| formula | symmetry | system | method | remark | result |
|---|---|---|---|---|---|
| Ba5 S1 Se4 | #71 | +1.6% uniaxial strain along [010] | PBEsol | - | atomic volume 34.8 Å³/atom |
| Al1 In1 N2 | #156 | +1% biaxial strain in the (11-20) plane | OFR2 | - | atomic volume 13.1 Å³/atom |
| B2 Hf2 W1 | #127 | - | HSE06 | doubtful: it includes the strain energy of another functional's geometry | ΔH_f -0.59 eV/atom |
| Co1 In2 Ni1 | #123 | - | PBEsol+SOC | - | calculated electronic band gap 0.00 eV |
| In1 Zn5 | #123 | - | LAK | - | mean density of states in a window of roughly ±0.2 eV centred on E_F 0.286 states/eV per atom |
| Mo1 Nb5 | #65 | - | PET-OMat-S (machine-learned potential) | - | G_H 18.97 GPa; VRH Young's modulus 55.00 GPa; VRH Poisson's ratio 0.450; v_L (polycrystal) 4.872 km/s; aggregate shear-wave velocity V_S 1.476 km/s; Debye characteristic temperature from elastic data 191.7 K |
| MgPb4TeS3Se | Cm | - | PET-OMAD-S (machine-learned potential) | - | aggregate shear-wave velocity V_S 1.745 km/s; Debye characteristic temperature from elastic data 195.3 K |
| In2GaAl2As5 | Imm2 | - | mTASK | - | calculated electronic band gap 1.77 eV |
| Ag1 Cu3 Mg1 Y1 | #160 | - | r2SCAN-L | - | calculated electronic band gap 0.00 eV |
| TiV2Ru | F-43m | - | AM05 | - | bulk modulus 219 GPa |
| N4 Ta1 Ti2 Zr1 | #160 | - | LDA | - | mean density of states in a window of roughly ±0.2 eV centred on E_F 0.393 states/eV per atom |
| Cd2 Ge1 P4 Si1 | #82 | - | PBEsol | - | low-frequency dielectric constant 14.2 |